Simulation summary

O-precovered Ru(0001) (θ = 0.25 ML, hcp hollows, 2×2 structure), MoCl5 adsorbed on a full inhibitor layer of aniline (bound by aniline → C6H6N* + ½ H2; 4.0 per nm²), surface cell area 1.76 nm² / rev-vdW-DF2//r²SCAN+rVV10 (remark: not checked against measurements; the adsorbed precursor is ionized, so this holds only at about one per cell) / molecular ΔE$_{ads}$ (negative for binding): -1.29 eV
Si0.5Ge0.5(100)-(2×1), with one Cl on each dimer atom, reaction Cl* + PH2(tBu) → PH(tBu)* + HCl (PH2(tBu) = (tert-butyl)phosphine), 1.22 nm² cell, gas at 10 Pa / transition-state theory on optB88-vdW//r²SCAN+rVV10 (remark: r2SCAN+rVV10 missed its lab check on sticking probabilities; a lower, reacted state exists; one random arrangement of the alloy) / lg(r$_{net}$ / s⁻¹) per site, competing pathways excluded, T = 150 °C: -4.7 / lg(r$_{net}$ / s⁻¹) per site, competing pathways excluded, T = 250 °C: -3.8 / lg(r$_{net}$ / s⁻¹) per site, competing pathways excluded, T = 350 °C: -3.2 / lg(r$_{net}$ / s⁻¹) per site, competing pathways excluded, T = 450 °C: -2.7
clean Cu(111), reaction Ru(tmm)(CO)3 → Ru(tmm)(CO)2* + CO* (Ru(tmm)(CO)3 = tricarbonyl(trimethylenemethane)ruthenium) at a full inhibitor layer of 1-octanethiol (bound by OctSH → C8H17S* + ½ H2; 6.1 per nm²), less one molecule per cell,, at a gas pressure of 10 Pa, in a 1.48 nm² simulation cell / transition-state theory on rev-vdW-DF2//r²SCAN+rVV10 (remark: not checked against measurements; a higher saddle may lie on the way; an unconfirmed saddle; the inhibitors move aside, over an unknown barrier; with estimated vibrations) / base-10 logarithm of the unimolecular rate constant from the adsorbed state in s⁻¹ at 250 °C: -19.9
amorphous HfO$_{2}$ with 6.7 OH per 100 Å² of surface, reaction [C6H5N]H* + Y(MeCp)3 → [C6H5N]Y(MeCp)2* + MeCpH (Y(MeCp)3 = tris(methylcyclopentadienyl)yttrium) at a full inhibitor layer of aniline (bound by aniline + OH* → C6H6N* + H2O; 4.2 per nm²), surface cell area 1.19 nm² / optB88-vdW//r²SCAN+rVV10 (remark: not checked against measurements; from a constrained structure, not a true saddle; one patch of a glass that a learned potential made) / E$_{TS}$ relative to the separated reactants: 2.58 eV / E$_{a}$ from the adsorbed state: 3.68 eV
4H-SiC(0001), with one OH on each top Si atom, reaction Mo(PhEt)2 → Mo(PhEt)* + PhEt (Mo(PhEt)2 = bis(ethylbenzene)molybdenum), 0.98 nm² cell / rev-vdW-DF2//r²SCAN+rVV10 (remark: r2SCAN+rVV10 missed its lab check on barriers; a lower path may exist; crowded by its periodic images; on the hexagonally stacked one of this polytype's two terraces; the path was followed in a higher electronic state; the saddle covers only part of the step; the saddle may be that of another motion) / E$_{TS}$ relative to the separated reactants: 1.55 eV
pristine TiN(100), reaction [C4H9S]* + AlH3(NMe3) → H* + [C4H9S]AlH2(NMe3) (AlH3(NMe3) = trihydrido(trimethylamine)aluminium) at a full inhibitor layer of butanethiol (bound by BuSH → C4H9S* + ½ H2; 5.6 per nm²), at a gas pressure of 10 Pa, in a 1.78 nm² simulation cell / transition-state theory on rev-vdW-DF2//r²SCAN+rVV10 (remark: not checked against measurements; a higher saddle may lie on the way; from a constrained structure, not a true saddle; other bonds change too; the reference layer relaxed to a lower form; the top is only an upper limit; the top may be a constrained point on the way into the layer; with estimated vibrations) / log10 of the rate constant of the reverse reaction in s⁻¹ at 250 °C: 5.6
clean Mo(110), (cyclopentadienyl)indium adsorbed on a full inhibitor layer of (dimethylamino)trimethylsilane (bound by SiMe3(NMe2) → SiC5H14N* + ½ H2; 2.0 per nm²), surface cell area 1.54 nm² / r²SCAN+rVV10 (remark: it binds more strongly between the inhibitors) / minimum C(molecule)–H(inhibitor) distance: 2.73 angstrom / vertical distance of the precursor's In above the undisturbed layer's highest heavy atom: 2.9 angstrom / net molecular charge in the adsorbed state (Bader partitioning): 0.01 e
SiO$_{2}$ (amorphous, dried, strained exposed Si, 1.4 free OH/nm²), bis(ethylcyclopentadienyl)ruthenium adsorbed on a full inhibitor layer of (dimethylamino)trimethylsilane (bound by SiMe3(NMe2) → SiC3H9* + C2H6N*; 0.7 per nm²), surface cell area 1.45 nm² / HSE06-D3(BJ)//r²SCAN+rVV10 (remark: not checked against measurements; one patch of a glass that a learned potential made; the slab has a lower form) / molecular ΔE$_{ads}$ (negative for binding): -1.16 eV
clean W(110), bis(cyclopentadienyl)dimethylhafnium adsorbed on a full inhibitor layer of aniline (bound by aniline → C6H6N* + ½ H2; 2.7 per nm²), at a gas pressure of 10 Pa, in a 1.48 nm² simulation cell / transition-state theory on r²SCAN+rVV10 (remark: not checked against measurements; its electronic state is in doubt; with estimated vibrations) / log10 θ$_{eq}$ of the intact molecule at 250 °C, neglecting reactions: -6.6
hydroxylated (0001) face of hexagonal wurtzite ZnO with OH in bridging positions at 5.6 groups per nm², reaction MoCl5 → MoCl3* + Cl* + Cl* (in which further bonds part too), at a gas pressure of 10 Pa, in a 1.08 nm² simulation cell / transition-state theory on r²SCAN+rVV10 (remark: this method missed its lab check on sticking probabilities; a lower path may exist; includes a rearrangement of the surface; other bonds change too; the polar slab has an unscreened field) / lg(r$_{net}$ / s⁻¹) per site, competing pathways excluded, T = 150 °C: 4.2 / lg(r$_{net}$ / s⁻¹) per site, competing pathways excluded, T = 250 °C: 4.1 / lg(r$_{net}$ / s⁻¹) per site, competing pathways excluded, T = 350 °C: 4.1 / lg(r$_{net}$ / s⁻¹) per site, competing pathways excluded, T = 450 °C: 4.1
Co native oxide surface model: wurtzite CoO(0001), 5.7 OH/nm², all bridging, reaction Ru(tmm)(CO)3 → C7H5O3Ru* + H* (by C-H scission, and then H2O leaves to the gas; Ru(tmm)(CO)3 = tricarbonyl(trimethylenemethane)ruthenium) at a full inhibitor layer of aniline (bound by aniline + OH* → C6H6N* + H2O; 3.6 per nm²), at a gas pressure of 10 Pa, in a 1.40 nm² simulation cell / transition-state theory on r²SCAN+rVV10 (remark: not checked against measurements; an upper limit; from a constrained structure, not a true saddle; with estimated vibrations) / Arrhenius activation energy at 250 °C, relative to the adsorbed state: 1.82 eV / log10 of the frequency factor for reaction of the adsorbed molecule in s⁻¹ at 250 °C: 12.9 / base-10 logarithm of the unimolecular rate constant from the adsorbed state in s⁻¹ at 250 °C: -4.6 / log10 of the reaction probability per surface collision at 250 °C: -16.5
amorphous MoO$_{3}$ with 4.1 OH/nm² (model of the native oxide on Mo), reaction Ru(tmm)(CO)3 → Ru(tmm)(CO)2* + CO (Ru(tmm)(CO)3 = tricarbonyl(trimethylenemethane)ruthenium) at a full inhibitor layer of butylphosphonic acid (bound by BuPO3H2 + OH* → PC4H10O3* + H2O; 3.4 per nm²), surface cell area 1.46 nm² / r²SCAN+rVV10 (remark: not checked against measurements; one patch of a glass that a learned potential made) / energy change of reaction from isolated reactants to adsorbed products: 1.07 eV